[HSE06 hybrid DFT] CuS (space group P6₃mc, hexagonal): theoretical band gap = 0.0 eV